A surface W atom (bonded to 10 W, and to O of the adsorbate; 0.1 Å above the adsorbate-free surface's top heavy atom; one of 2 alike) beside reacted MoO2Cl2 (split into ClMoO2 (on W) and Cl (on W)) on bare W(110) surface (0.88 nm⁻² coverage) was studied in r²SCAN+rVV10 (remark: other products may be lower), where its minimum bond distance r$_{min}$(W–W) equals 2.70 angstrom, its maximum bond distance r$_{max}$(W–W) equals 3.33 angstrom and its length of the W-O bond to the adsorbed species equals 1.95 angstrom.